DFT-PBEsol run on FeZn intermetallic [Pm-3m, no. 221] finished: electronic DOS in a window of about ±0.2 eV centered on the Fermi energy = 1.058 states/eV per atom, mean carrier speed at the Fermi energy = 2.866 10⁵ m/s, spin polarization around the Fermi energy = -49.47 %, largest local spin magnetic moment μ_spin = 1.987 Bohr magnetons
DFT-PBE run on beta-cobalt aluminide finished: electronic DOS in a window of about ±0.2 eV centered on the Fermi energy = 0.453 states/eV per atom, mean carrier speed at the Fermi energy = 3.058 10⁵ m/s
DFT-r2SCAN run on tungsten titanium oxide (WTiO4) [I-4m2, no. 119] finished: electronic DOS in a window of about ±0.2 eV centered on the Fermi energy = 0.304 states/eV per atom
revTPSS run on Cs2LiAsBr6 [P4/mmm, no. 123] (remark: doubtful) finished: electronic DOS in a window of about ±0.2 eV centered on the Fermi energy = 0.154 states/eV per atom
DFT-PBE run on Li3Cu intermetallic [Pm-3m, no. 221], cell parameters taken from Au3Cu finished: electronic DOS in a window of about ±0.2 eV centered on the Fermi energy = 0.386 states/eV per atom, mean carrier speed at the Fermi energy = 6.136 10⁵ m/s, ħω_p (directional average) = 5.652 eV, ρ × λ (directional average) = 11.87 10⁻¹⁶ Ω m²
PBE+D3(BJ) run on titanium tin niobium selenide (TiSnNbSe6) [Cm, no. 8] finished: electronic DOS in a window of about ±0.2 eV centered on the Fermi energy = 0.341 states/eV per atom
DFT-PBEsol run on MgY2Ge2 [P4/mbm] finished: electronic DOS in a window of about ±0.2 eV centered on the Fermi energy = 0.299 states/eV per atom
MS2 run on ordered FeS0.5Te0.5, free-standing 2D crystal finished: electronic DOS in a window of about ±0.2 eV centered on the Fermi energy = 0.701 states/eV per atom
DFT-PBEsol run on AuPb2Sn2 [Ccc2] finished: electronic DOS in a window of about ±0.2 eV centered on the Fermi energy = 0.494 states/eV per atom
DFT-PBEsol run on bismuth antimonide [F-43m, no. 216] finished: electronic DOS in a window of about ±0.2 eV centered on the Fermi energy = 0.504 states/eV per atom, mean carrier speed at the Fermi energy = 5.729 10⁵ m/s
DFT-PBEsol run on Al [Im-3m] finished: electronic DOS in a window of about ±0.2 eV centered on the Fermi energy = 0.416 states/eV per atom, mean carrier speed at the Fermi energy = 16.36 10⁵ m/s
r²SCAN+rVV10 run on MnWPAs [P3m1, no. 156] (remark: not the ground state) finished: electronic DOS in a window of about ±0.2 eV centered on the Fermi energy = 0.433 states/eV per atom, mean carrier speed at the Fermi energy = 3.650 10⁵ m/s, spin polarization around the Fermi energy = -13.35 %, largest local spin magnetic moment μ_spin = 2.550 Bohr magnetons